{"formula": "CdBe4Te5 (102) surface", "sg": "P21, No. 4", "xc": "r2SCAN+rVV10", "surface energy γ [J m-2]": 0.46}
{"formula": "Zr3WN6 (111) surface", "sg": "Ia-3, No. 206", "xc": "r2SCAN meta-GGA", "surface energy γ [J m-2]": 1.19}
{"formula": "HfSiO4 (hafnium silicate)", "sg": "P21/c, No. 14", "xc": "HSE06 hybrid DFT", "calculated band gap [eV]": 6.13, "experiment": "HfSiO4 (amorphous): band gap 6.0 eV"}
{"formula": "GdAgHg6Cd4Te4Se8 (100) surface", "sg": "P1, No. 1", "xc": "r2SCAN+rVV10", "surface energy γ [J m-2]": 0.26}
{"formula": "Sr3NTe (100) surface", "sg": "Pm-3m, No. 221", "xc": "DFT (PBEsol)", "surface energy γ [J m-2]": 0.27}
{"formula": "RbZnAlF6", "sg": "Pnma", "xc": "r2SCAN+rVV10", "ρ_calc [g cm⁻³]": 4.08, "E_compound − E_competing phases [meV per atom]": -21, "E_coh per atom [eV/atom]": 4.63}
{"formula": "Zr3GeC2 (10-10) surface", "sg": "P63/mmc, No. 194", "xc": "r2SCAN meta-GGA", "E_vac − EF [eV]": 3.72}
{"formula": "Cr3Ru2CdGe", "sg": "P4/nmm", "case": "(001) surface", "xc": "r2SCAN meta-GGA", "E_vac − EF [eV]": 3.76}
{"formula": "BaSi2Te5", "sg": "Fd-3m, No. 227", "xc": "r2SCAN meta-GGA", "net magnetization [μ_B/atom]": 0.00}
{"formula": "Lu2C", "sg": "R-3m", "xc": "r2SCAN+D4", "surface energy weighted by Wulff facet area fractions [J m-2]": 1.22, "equilibrium morphology flatness": 1.26, "equilibrium crystal shape (ECS) elongation": 1, "nanoparticle formation energy (size 5 nm) [eV/atom]": -0.274}
{"formula": "KAgSe", "sg": "P63/mmc, No. 194", "xc": "r2SCAN meta-GGA", "shear modulus μ [GPa]": 18, "modulus of elasticity in tension [GPa]": 46}
{"formula": "InGaTe3", "sg": "Cc", "xc": "HSE06 hybrid DFT", "calculated band gap [eV]": 1.50}
{"formula": "ZnTa2O6 (zinc tantalate)", "sg": "P-3, No. 147", "xc": "DD-r2SCANH with spin-orbit coupling", "difference between the lowest direct and fundamental band gaps (E_dir − Eg) in DD-r2SCANH [eV]": 0.16}
{"formula": "Ta4Re3Pd", "sg": "P4/mmm", "case": "(112) surface", "xc": "r2SCAN meta-GGA", "E_vac − EF [eV]": 4.69}
{"formula": "Gd4Sb3", "sg": "I-43d, No. 220", "xc": "r2SCAN+rVV10", "maximum local moment m_max [μB]": 7.37, "μ_0M_s [T]": 1.82, "absolute DOS spin polarization at EF [%]": 100, "lowest energy among non-FM spin configurations, referenced to FM [meV per magnetic atom]": 87}
{"formula": "LuSiO", "sg": "R-3m, No. 166", "xc": "r2SCAN meta-GGA", "net magnetization [μ_B/atom]": 0.00}
{"formula": "Sn4GeO5", "sg": "P4/n", "xc": "r2SCAN meta-GGA", "ρ_calc [g cm⁻³]": 6.05, "E_compound − E_competing phases [meV per atom]": 96, "E_coh per atom [eV/atom]": 4.38}
{"formula": "Ba24SbN7F24", "sg": "Cm", "case": "(20-1) surface", "xc": "r2SCAN meta-GGA", "remark": "may be polar", "surface energy γ [J m-2]": 0.27}
{"formula": "LiPb4GdTh6Cl36", "sg": "P-3", "xc": "r2SCAN+rVV10", "remark": "the magnetic order is undecided", "maximum local moment m_max [μB]": 6.95, "μ_0M_s [T]": 0.06, "lowest energy among non-FM spin configurations, referenced to FM [meV per magnetic atom]": 0.0}
{"formula": "Dy3GaO6", "sg": "Cmc21, No. 36", "xc": "HSE06 hybrid DFT", "remark": "4f levels left out", "calculated band gap [eV]": 5.33}
{"formula": "Ca3Cd2As2Se2", "sg": "Pnnm, No. 58", "xc": "r2SCAN meta-GGA", "ρ_calc [g cm⁻³]": 4.60, "E_compound − E_competing phases [meV per atom]": 172, "E_coh per atom [eV/atom]": 3.41}
{"formula": "CdZn3I6", "sg": "P21/m, No. 11", "xc": "r2SCAN+rVV10", "ρ_calc [g cm⁻³]": 4.97, "E_coh per atom [eV/atom]": 2.07}
{"formula": "Pr4Cu2Te3 (20-3) surface", "sg": "C2/m, No. 12", "xc": "r2SCAN meta-GGA", "E_vac − EF [eV]": 3.06}
{"formula": "LiNb2S4 (001) surface", "sg": "C2/m, No. 12", "xc": "r2SCAN+rVV10", "surface energy γ [J m-2]": 0.46}